* orthorhombic sodium gallate [Pna2_1], temperature: 300, carriers: electrons, doping: 19: r²SCAN mobility of electrons at 300 K by AMSET along the second-best axis 71 cm²/(V s), share of polar phonons in the pure crystal's scattering of electrons at 300 K 72 %, rate at which polar phonons scatter electrons in the pure crystal at 300 K 45.9 per ps, mobility with 10¹⁹ electrons per cm³ at 300 K by AMSET 66 cm²/(V s), conductivity with 10¹⁹ electrons per cm³ at 300 K by AMSET 105 S/cm, peak power factor with electrons at 300 K by AMSET along the best axis 3.0 μW/(cm K²)